Simulation summary

Task: estimate the SCAN result for Ni3Al (Fm-3m).
Answer: density of electronic states g(E) within roughly 0.2 eV on either side of the Fermi level 0.704 states/eV per atom and average Fermi velocity 3.009 10⁵ m/s

Q: What does r2SCAN meta-GGA give for cubic perovskite BaMoO3 (Pm-3m, #221) (+2.4% (001) biaxial strain)?
A: The density of electronic states g(E) within roughly 0.2 eV on either side of the Fermi level is 0.409 states/eV per atom and the mean biaxial stress (tension positive) is 7.626 GPa.

Task: estimate the r2SCAN meta-GGA result for TaNb3AsBi3 (Pmm2, #25) (+2.4% strain applied along the [010] axis).
Answer: density of electronic states g(E) within roughly 0.2 eV on either side of the Fermi level 0.278 states/eV per atom, strain-induced change in total energy 3.992 meV/atom and longitudinal stress in uniaxial tension (+) or compression (−) 2.347 GPa

Task: estimate the LAK result for Cu3Ni (Pm-3m, #221).
Answer: density of electronic states g(E) within roughly 0.2 eV on either side of the Fermi level 0.546 states/eV per atom and average Fermi velocity 4.243 10⁵ m/s

Task: estimate the r2SCAN meta-GGA result for B2 cobalt aluminide (+1% (111) biaxial strain).
Answer: density of electronic states g(E) within roughly 0.2 eV on either side of the Fermi level 0.415 states/eV per atom, average Fermi velocity 3.050 10⁵ m/s, strain-induced change in total energy 3.188 meV/atom and mean biaxial stress (tension positive) 4.456 GPa

Task: estimate the GGA-PBEsol result for Ti2Se (P63/mmc, #194) (constrained to the Ti2Te lattice).
Answer: density of electronic states g(E) within roughly 0.2 eV on either side of the Fermi level 0.756 states/eV per atom

Task: estimate the HSE06 hybrid DFT result for Pd3Zn (Pmmm) (on the lattice of Rh3Zn) (remark: doubtful: the average over energy may be far from the value at the Fermi level itself, and can even change the other way).
Answer: density of electronic states g(E) within roughly 0.2 eV on either side of the Fermi level 0.423 states/eV per atom

Task: estimate the GGA-PBEsol result for Fe6ZnGe (P4/mmm) (+1.6% biaxial strain in the (001) plane).
Answer: density of electronic states g(E) within roughly 0.2 eV on either side of the Fermi level 0.533 states/eV per atom, spin polarization near E_F -5.73 %, maximum site-projected spin moment 2.447 Bohr magnetons, strain-induced change in total energy 1.889 meV/atom and mean biaxial stress (tension positive) 1.710 GPa

Q: What does r2SCAN meta-GGA give for MnCo2Pt (P4/mmm, #123)?
A: The density of electronic states g(E) within roughly 0.2 eV on either side of the Fermi level is 0.567 states/eV per atom, the average Fermi velocity is 4.802 10⁵ m/s, the spin polarization near E_F is -48.35 % and the maximum site-projected spin moment is 3.843 Bohr magnetons.

Q: What does DFT-LDA give for ordered In0.875Al0.125 (P-6m2, #187)?
A: The density of electronic states g(E) within roughly 0.2 eV on either side of the Fermi level is 0.439 states/eV per atom.

Task: estimate the HSEsol result for AuRhCuZn (F-43m).
Answer: density of electronic states g(E) within roughly 0.2 eV on either side of the Fermi level 0.151 states/eV per atom and average Fermi velocity 10.98 10⁵ m/s

Q: What does MS1 give for Y2ZnFe3 (R-3m, #166)?
A: The density of electronic states g(E) within roughly 0.2 eV on either side of the Fermi level is 0.999 states/eV per atom, the spin polarization near E_F is -34.93 % and the maximum site-projected spin moment is 2.048 Bohr magnetons.

Task: estimate the HSE06 hybrid DFT result for YCo3B2 (P6/mmm).
Answer: density of electronic states g(E) within roughly 0.2 eV on either side of the Fermi level 0.322 states/eV per atom

Task: estimate the r2SCAN+SOC result for Hf2ScN (P63/mmc) (on the lattice of Hf2InN).
Answer: density of electronic states g(E) within roughly 0.2 eV on either side of the Fermi level 0.679 states/eV per atom

Q: What does GGA-PBEsol give for LaMo2Ga2C (P4/mmm, #123)?
A: The density of electronic states g(E) within roughly 0.2 eV on either side of the Fermi level is 0.469 states/eV per atom, the Hill shear modulus is 98.78 GPa, the Hill-averaged Young's modulus is 245.1 GPa, the elastic stiffness c11 is 360.9 GPa, the elastic stiffness c12 is 81.07 GPa and the elastic stiffness c13 is 85.97 GPa.

Task: estimate the r2SCAN-L result for Ti6Cd2Cu (Fmmm, #69) (+2.25% strain applied along the [010] axis).
Answer: density of electronic states g(E) within roughly 0.2 eV on either side of the Fermi level 0.852 states/eV per atom

Task: estimate the HSE06 hybrid DFT result for ScHfN2 (R-3m, #166).
Answer: density of electronic states g(E) within roughly 0.2 eV on either side of the Fermi level 0.191 states/eV per atom and average Fermi velocity 9.842 10⁵ m/s

Task: estimate the r2SCAN+rVV10 result for L10 manganese aluminum (+0.5% strain applied along the [100] axis).
Answer: density of electronic states g(E) within roughly 0.2 eV on either side of the Fermi level 0.508 states/eV per atom, average Fermi velocity 5.366 10⁵ m/s, spin polarization near E_F -45.31 %, maximum site-projected spin moment 2.854 Bohr magnetons, strain-induced change in total energy 0.256 meV/atom and longitudinal stress in uniaxial tension (+) or compression (−) 1.092 GPa
Experimentally, unstrained MnAl (τ, P4/mmm) has an ordered moment of 1.94 μB (for Mn).

Q: What does PBEsol+SOC give for MgMoCl6 (R-3, #148)?
A: The density of electronic states g(E) within roughly 0.2 eV on either side of the Fermi level is 0.554 states/eV per atom, the maximum site-projected spin moment is 1.622 Bohr magnetons and the maximum absolute site-resolved orbital moment m_orb is 0.098 Bohr magnetons.

Task: estimate the DFT-LDA result for Ta2GaC (R3m, #160).
Answer: density of electronic states g(E) within roughly 0.2 eV on either side of the Fermi level 0.352 states/eV per atom and average Fermi velocity 5.387 10⁵ m/s

Q: What does r2SCAN meta-GGA give for Ti3Au2NiGaAl2 (Amm2) (on the lattice of Ti3Rh2NiGaAl2)?
A: The density of electronic states g(E) within roughly 0.2 eV on either side of the Fermi level is 0.651 states/eV per atom.

Q: What does MN15-L give for Hf2Ge (I4/mcm, #140) (-1% (001) biaxial strain)?
A: The density of electronic states g(E) within roughly 0.2 eV on either side of the Fermi level is 0.366 states/eV per atom.

Q: What does HSE06 hybrid DFT give for ScNiCu (Imma, #74)?
A: The density of electronic states g(E) within roughly 0.2 eV on either side of the Fermi level is 0.432 states/eV per atom.

Q: What does r2SCAN meta-GGA give for CaYSn2 (P4/mmm, #123)?
A: The density of electronic states g(E) within roughly 0.2 eV on either side of the Fermi level is 0.538 states/eV per atom, the average Fermi velocity is 7.047 10⁵ m/s, the orientationally averaged unscreened plasma frequency is 5.617 eV, the in-plane Drude plasma frequency is 6.306 eV, the ω_p ∥ c is 3.891 eV and the ρ × λ (directional average) is 13.00 10⁻¹⁶ Ω m².